{"formula": "ordered Ge0.5Sn0.5Te2", "sg": "Cmc21", "xc": "vdW-DF2", "near-Fermi-level density of states (DOS, window half-width ≈ 0.4 eV) [states/eV per atom]": 0.415}
{"formula": "TiNb3SSe7", "sg": "Pm", "xc": "rev-vdW-DF2", "remark": "doubtful: a missing or small moment may come from starting with too little spin, or none", "near-Fermi-level density of states (DOS, window half-width ≈ 0.4 eV) [states/eV per atom]": 0.681, "spin polarization near the Fermi level [%]": 5.71, "largest local spin magnetic moment μ_spin [Bohr magnetons]": 0.309}
{"formula": "WNi2Si3", "sg": "Pmc21", "case": "+1.5% biaxial strain in the (100) plane, other dimensions held", "xc": "SCAN+rVV10", "near-Fermi-level density of states (DOS, window half-width ≈ 0.4 eV) [states/eV per atom]": 0.252}
{"formula": "AlB2-type MnB2", "sg": "P6/mmm", "case": "shear strain of +3.38% between the [1-100] and [0001] directions", "xc": "HISS", "near-Fermi-level density of states (DOS, window half-width ≈ 0.4 eV) [states/eV per atom]": 0.066}
{"formula": "TiAu4Zn3", "sg": "I41/amd", "xc": "SG4", "near-Fermi-level density of states (DOS, window half-width ≈ 0.4 eV) [states/eV per atom]": 0.547, "relative energy vs. P4/mmm ordering [meV/atom]": 15.88}
{"formula": "α-ZrSi", "sg": "Pnma", "xc": "PBEsol", "near-Fermi-level density of states (DOS, window half-width ≈ 0.4 eV) [states/eV per atom]": 0.306}
{"formula": "GeSi3C3", "sg": "R3m", "case": "at 5 GPa", "xc": "PBEsol", "near-Fermi-level density of states (DOS, window half-width ≈ 0.4 eV) [states/eV per atom]": 0.198}
{"formula": "ordered Nb0.5Ta0.5C", "sg": "P3m1", "xc": "vdW-DF-cx", "near-Fermi-level density of states (DOS, window half-width ≈ 0.4 eV) [states/eV per atom]": 0.437}